Q: What does HSE06 give for wurtzite AlN with 6.25% Mg on the cation sublattice compensated by V_N on 2.08% of N sites (stress-free, one quasi-random Al45Mg3N47 cell, single domain) (remark: not checked against measurements)?
A: The piezoelectric stress coefficient e<sub>33</sub> is 1.62 C/m², the piezoelectric stress coefficient e<sub>31</sub> is -0.57 C/m², the piezoelectric stress coefficient e<sub>15</sub> is -0.34 C/m² and the effective piezoelectric stress coefficient e<sub>31</sub>,f of a clamped film is -1.09 C/m².

Q: What does r²SCAN molecular dynamics give for the recoil ejection of CuCl from the surface of Cl/Cu(111) at a coverage of 4.6 atoms/nm² (kick along the outward normal to the group CuCl as a whole with ligands that it shared with its neighbours, which has 9 Cu-Cu and 2 Cl-Cu bonds to the surface and whose Cu lies 1.82 Å below the highest atom, 0.66 nm² cell at 0 K, one trajectory after a recoil of 5.135 eV)?
A: The rise in potential energy 182.85 fs into the simulation is 4.23 eV.

Task: estimate the ωB97X-D3(BJ) result for gaseous MgI⁺ (singlet, cation of: magnesium monoiodide).
Answer: charge on the Mg atom from Hirshfeld population analysis (HPA) 1.05 e and charge on the I atom from Hirshfeld population analysis (HPA) -0.05 e

Task: estimate the PBE0-D3(BJ) on r²SCAN+rVV10 geometries result for the reaction Si-Si + HF → Si-F + H-Si of one molecule with one Si-Si bond in amorphous hydrogenated silicon with 10 at.% hydrogen content (simulated as H<sub>12</sub>Si<sub>108</sub>) (at one 2.37 Å bond picked as typical, with the attacked Si bonded to 4 Si, and the leaving Si to 4 Si at angles of 90°, 96° and 116° to the bond) (remark: not checked against measurements; a learned potential made the glass; some cells of the glass have a lower form).
Answer: reactant complex energy with respect to the isolated molecule and the empty glass 0.99 eV

Task: estimate the PBEsol on rescaled r²SCAN geometries (VASP) result for interstitial Pd at the extrinsic stacking fault on (111) in Si (space group Fd-3m) (charge 0, relative to its lowest site in the bulk) (remark: not checked against measurements).
Answer: segregation energy at a site with 6 silicon neighbours, 2.1 Å from the fault centre 0.026 eV

Task: estimate the HSE06 (relaxed in HSE06) + transition-state theory with r²SCAN prefactors result for oxygen vacancy in 1:3:2 amorphous In-Ga-Zn oxide (In:Ga:Zn cation ratio) (168-atom sample no. 2) (remark: a learned potential made the glass; not checked against measurements).
Answer: activation energy of the defect's diffusivity at charge +2, 100 to 400 °C 1.97 eV and log10 of the diffusion pre-exponential factor D<sub>0</sub> in cm²/s, charge state +2, 100 to 400 °C -0.7

Q: What does scalar-relativistic CCSD(T) give for an isolated V⁰–Sr⁰ atom pair (lowest electronic state found, spin-unrestricted) (remark: unlike r2SCAN's)?
A: The difference between the numbers of majority- and minority-spin electrons at 1.4 Å is 1 and the difference between the numbers of majority- and minority-spin electrons at 1.5 Å is 1.

Q: What does RPBE//rev-vdW-DF2 give for the H-transfer step from adsorbed CHNH<sub>2</sub> to the Mo(111) surface, CHNH<sub>2</sub>* → CNH<sub>2</sub>* + H* (remark: not checked against measurements)?
A: The surface reaction energy ΔE, each adsorbate in its own cell is -0.53 eV.

Q: What does r2SCAN give for Pca21-phase Hf<sub>0.5</sub>Zr<sub>0.5</sub>O<sub>2</sub> with germanium on 3.12% of its cation sites and charge-uncompensated vacancies on 1.56% of its O sites (stress-free, one quasi-random Zr16Hf15GeO63 cell, uniform polarization reversal through the tetragonal structure) (remark: the same calculation in r2SCAN+rVV10 missed its lab check; real films switch at far lower fields)?
A: The intrinsic coercive field from max. dE/dP along the path, forward switching is 14.6 MV/cm and the intrinsic E<sub>c</sub> from the steepest slope of the path (backward) is 6.1 MV/cm.

Q: What does PBEsol give for Cu at the Σ11 (113)[1-10] symmetric tilt grain boundary in fcc Rh (one solute atom per 0.84 nm²) (remark: the same calculation in r2SCAN missed its lab check)?
A: The solute segregation energy to the lowest-energy site from a substitutional site in bulk Rh (negative if bound) is -0.15 eV.

Q: What does HISS give for oxygen vacancy in 2:1:3 amorphous In-Ga-Zn oxide (In:Ga:Zn cation ratio) (Fermi level at the conduction band minimum, against ½O2) (remark: a learned potential made the glass; not checked against measurements)?
A: The sample-to-sample σ of the lowest-site formation energy plus long-range migration barrier, q = +2 is 0.43 eV.

Task: estimate the LAK + Boltzmann transport with a constant mean free path result for Au<sub>3</sub>Rb<sub>2</sub> (space group Immm) (r2SCAN structure, axes a < b < c) (remark: not checked against measurements).
Answer: Δρ<sub>⊥</sub>/ρ<sub>0</sub> (orbital, averaged over three axes, Bλ = 100 T·nm) 1.0 %, Δρ<sub>⊥</sub>/ρ<sub>0</sub> (orbital, averaged over three axes, Bλ = 1000 T·nm) 23 %, longitudinal orbital magnetoresistance Δρ/ρ at Bℓ = 100 T nm, averaged over three axes 0.47 % and longitudinal orbital magnetoresistance Δρ/ρ at Bℓ = 1000 T nm, averaged over three axes 8.5 %

Task: estimate the PBEsol ΔSCF on r²SCAN+rVV10 geometries result for a surface N atom (bonded to 2 H, and to F of the adsorbate; donating an H bond to F, donating an H bond to N; 1.6 Å above the adsorbate-free surface's top heavy atom) beside reacted F2 (split into FH2N (with NH2 from the slab, with no bond to the surface) and F (on Si)) on NH<sub>2</sub>- and NH-covered beta-phase Si<sub>3</sub>N<sub>4</sub>(0001) (6.0 and 6.0 per nm², respectively) (coverage 0.67 per nm²) (remark: its lab check passed, but had no case like this; other products may be lower; less sure, as electrons probably drifted into a level that the hole pulls down).
Answer: E<sub>B</sub>(N 1s) (adsorbate-free surface E<sub>vac</sub> = 0, calibrated to one experimental line) 405.00 eV and N 1s BE shift from the substrate signal 4.45 eV

Q: What does RPBE give for the hcp Ru(0001) / 3.5 B atoms per nm² / hcp Ru(0001) junction (listed from the bottom up, close-packed rows parallel) (remark: the same calculation in r2SCAN missed its lab check; an idealized interface)?
A: The work of separation W<sub>sep</sub> at the weakest plane is 4.49 J/m^2.

Task: estimate the optB88-vdW//r²SCAN+rVV10 result for the reaction HfCp(NMe2)3 → Hf(C5H5)(NMe2)2* + NMe2* (HfCp(NMe2)3 = (cyclopentadienyl)tris(dimethylamido)hafnium) at a full inhibitor layer of HCOOH (bound by HCOOH → CHO2* + ½ H2; 7.4 per nm²), less one molecule per cell, on clean tungsten (110) surface (1.48 nm² cell) (remark: not checked against measurements; from a constrained structure, not a true saddle; the inhibitors move aside, over an unknown barrier).
Answer: transition-state energy referenced to the reactants at infinite separation 2.71 eV, activation energy from the adsorbed state 3.88 eV and shift of the transition-state energy by the inhibitor, inhibited less uninhibited surface, each at its best site 4.94 eV

Task: estimate the RPBE on r²SCAN geometries result for Si-site Al in WSi<sub>2</sub> (space group I4/mmm) (remark: not checked against measurements; may not be converged with the cell's size).
Answer: Al impurity formation energy, referenced to bulk Al and bulk Si -0.07 eV

Q: What does HSE06 on r²SCAN geometries give for a Ga atom (bonded to 4 O; 2.27 Å from the defect) at interstitial H (charge +1; as a hydroxyl; nearest metals Ga at 2.3 Å, Ga at 2.3 Å, Zn at 2.4 Å, Zn at 2.5 Å and In at 2.6 Å) in amorphous InGaZnO_x (In/Ga/Zn molar ratio 2/2/1) (remark: such values missed their lab check; a learned potential made the glass; includes a lasting rearrangement of the glass)?
A: The ⁷¹Ga NMR quadrupolar coupling parameter C_Q is 18.2 MHz.

Q: What does r2SCAN give for an In atom (neighbours O at 2.12, 2.12, 2.13, 2.17, 2.39 and 2.47 Å; nearest metal Ga at 3.19 Å; 4.44 Å from the defect) at an O vacancy (charge +1; the missing O was bonded to 3 Ga; nearest metals Ga at 1.6 Å, Ga at 1.9 Å, Ga at 2.2 Å, In at 3.2 Å and Ga at 3.7 Å) in amorphous oxide of In and Ga in the atomic ratio 1:2 (remark: a learned potential made the glass; this form is never the stable one in HSE06)?
A: The s-projected atomic spin population (PAW sphere) is 0.005 electrons, the p-orbital spin population in the atom's PAW sphere is 0.003 electrons and the d spin density integrated over the atom's PAW sphere is 0.001 electrons.

Q: What does rev-vdW-DF2 give for an ordered monolayer of the silanetriol C6H8O3Si (O-H* + R-Si(OH)3 → O-Si(OH)2R* + H2O, R = phenyl) on α-quartz SiO<sub>2</sub>(0001) with a surface concentration of geminal silanols of 9.7 × 10¹⁴ cm⁻² (4.87 molecules per nm², 2 per cell) (remark: this kind of calculation missed its lab check; the silanes aren't cross-linked; includes a rearrangement of the surface)?
A: The monolayer height, measured from the uncoated surface's highest atom to the molecules' highest atom with H omitted is 6.1 Å.

Q: What does r2SCAN give for an O atom (bonded to 2 Ga and 1 Zn; 3.32 Å from the defect) at interstitial H (charge +1; as a hydroxyl; nearest metals In at 2.5 Å, Ga at 2.6 Å, Ga at 2.7 Å, Zn at 2.7 Å and In at 3.0 Å) in InGaZnO<sub>4</sub> with an amorphous structure (remark: such values missed their lab check; a learned potential made the glass)?
A: The ¹⁷O quadrupole coupling constant (C_Q) is 4.71 MHz and the electric-field-gradient (EFG) asymmetry η is 0.30.

Q: What does r²SCAN-D4//ωB97X-D3(BJ) give for the splitting of a free NI<sub>3</sub> molecule into neutral NI<sub>2</sub> and I fragments (remark: not checked against measurements)?
A: The dissociation energy at 0 K is 0.73 eV.

Task: estimate the HSE06-D3(BJ)//r²SCAN+rVV10 result for the reaction Al(Me2amd)3* → Al vacancy + Al(Me2amd)3(g) (Me2amd = N,N'-dimethylacetamidinate) at a top Al atom (originally bonded to 3 O and 3 F) on fluorinated α-Al2O3(0001), with 15.3 F per nm² (1.37 nm² cell) (remark: not checked against measurements; a state may be metastable).
Answer: desorption energy of the volatile etch product 1.04 eV

Q: What does ωB97X-D3(BJ) give for gaseous NbEtF4⁻ (doublet, anion of: ethyltetrafluoroniobium)?
A: The Nb–C interatomic distance (central atom to ligand) is 2.167 Å, the distance from the Nb centre to the nearest ligand F atom is 1.905 Å, the longest center-to-ligand Nb–F distance is 1.996 Å, the smallest carbon–niobium–fluorine angle is 89 degrees, the largest C–Nb–F bond angle is 110 degrees and the θ<sub>min</sub>(F–Nb–F) is 89 degrees.

Q: What does r²SCAN+rVV10 give for one Ar atom in amorphous SiBCN with 8% H (modelled as Si28B24N54C8H10) (at one cell's bottleneck, in a ring of 8 Si, 3 B and 11 N atoms, centred 1.98 Å from the nearest atom of the undisturbed glass, closest contact Ar to H 2.27 Å) (remark: the glass is a bond-switching model)?
A: The distance covered in the barrier-crossing hop is 5.4 Å, the largest net host-atom displacement for the hop across the barrier is 0.3 Å, the E<sub>TS</sub> − E(shallower site) for that single hop at coarser settings is 1.39 eV and the activation energy for that single hop out of the deeper well (coarser computational settings) is 1.78 eV.

Q: What does PBEsol on r²SCAN geometries give for interstitial Ru in MoC (space group P-6m2) (remark: not checked against measurements)?
A: The solution energy of Ru relative to bulk Ru is 8.96 eV.

Q: What does PBEsol ΔSCF on r²SCAN+rVV10 geometries give for a C atom (bonded to H and 2 C, and to 2 Ir of the surface; C-C 1.47 to 1.51 Å, C-surface Ir 2.21 to 2.54 Å) of intact adsorbed CoCp2 on bare Ir(111) (coverage 0.98 per nm²) (remark: not checked against measurements; partly dissociated, with a bond stretched by over 18%)?
A: The work-function-corrected C 1s binding energy shift vs. C with 4 bonded H neighbours in CH<sub>4</sub> vapour (Φ of the adsorbate-free surface added) is -0.79 eV.

Task: estimate the RPBE result for O<sub>i</sub> migration in rock salt TiC (space group Fm-3m) (path: the lowest for long-range travel) (remark: not checked against measurements).
Answer: lowest principal component of the activation elastic dipole tensor, transition state minus the orientation average of the ground state (positive if the crystal expands) 0.0 eV, intermediate principal value of the saddle-point elastic dipole tensor relative to the orientation-averaged ground state (positive = expansive) 5.4 eV and maximum eigenvalue of the elastic dipole difference P<sub>saddle</sub> − ⟨P<sub>gs</sub>⟩, with ⟨ ⟩ the average over orientations (positive = expansive) 5.4 eV

Q: What does PBE0-D3(BJ)//ωB97X-D3(BJ) give for the gas-phase ion-pair formation e⁻ + Rh(dmae)2 → Rh(dmae)⁻ + dmae⁺ (rearranged) + e⁻ (dmae: 2-dimethylaminoethoxo) (remark: not checked against measurements; a ground state's spin is unsure)?
A: The 0 K thermochemical limit for the reaction is 9.21 eV.

Q: What does harmonic transition-state theory on optB88-vdW//rev-vdW-DF2 give for the surface reaction Si<sub>3</sub>H<sub>8</sub>(a) → SiH<sub>3</sub>SiH<sub>2</sub>(a) + SiH<sub>3</sub>(a) on NiSi(010) terminated by both Ni and Si atoms (cell with b < a < c) (remark: the same calculation in rev-vdW-DF2 missed its lab check on barriers)?
A: The log10 of the probability of reaction per surface impingement from the gas at 300 °C is -0.8.

Task: estimate the transition-state theory with Eckart tunneling on CCSD(T)//ωB97X-D3(BJ) result for the gas-phase addition MoO2F2 + SiH4 → MoO(SiH3)(OH)F2 (remark: not checked against measurements; may be far slower at low pressure; its basis overbinds saddles with such heavy atoms, so the barrier is probably too low).
Answer: log10(k<sub>∞</sub>/cm³ molecule⁻¹ s⁻¹) at 100 °C -35.8, log10(k<sub>∞</sub>/cm³ molecule⁻¹ s⁻¹) at 200 °C -31.1, log10(k<sub>∞</sub>/cm³ molecule⁻¹ s⁻¹) at 300 °C -27.9 and log10(k<sub>∞</sub>/cm³ molecule⁻¹ s⁻¹) at 400 °C -25.6

Task: estimate the r²SCAN+rVV10 result for a shorted parallel-plate capacitor made of (0001)-oriented WZ Al<sub>0.67</sub>Sc<sub>0.33</sub>N and (111)-oriented, titanium-terminated TiN electrodes (8 cation planes thick, ordered alloy with zigzag chains of the rarer cation, rock-salt TiN strained to fit the film, abrupt single-domain model, with 1 N added for each outermost cation at its top interface, polarized toward the top interface, at the interface that the polarization points away from) (remark: not checked against measurements; the electrode is strained by up to 5.6%).
Answer: surface density of contacts between the film's N and the electrode's Ti 25.3 per nm², closest N(film)···Ti(electrode) contact 2.19 Å, average N(film)–Ti(electrode) contact distance 2.30 Å, surface density of contacts between the film's Al and the electrode's Ti 14.5 per nm², closest Al(film)···Ti(electrode) contact 2.63 Å and average Al(film)–Ti(electrode) contact distance 2.87 Å

Q: What does PBEsol on r²SCAN+rVV10 geometries give for anatase TiO<sub>2</sub> co-doped with 1 Al and 1 V on Ti sites per 16 formula units (lowest arrangement found, stress-free, space group P1, the ideal anatase cell's axes a ≤ b) (remark: not checked against measurements)?
A: The site-averaged aa component of the Ti Born effective charge tensor is 6.45 e, the average Born effective charge of Ti along the b axis is 6.37 e, the Born effective charge along c averaged over all Ti ions is 5.68 e, the site-averaged aa component of the V Born effective charge tensor is 6.81 e, the average Born effective charge of V along the b axis is 6.62 e and the Born effective charge along c averaged over all V ions is 5.90 e.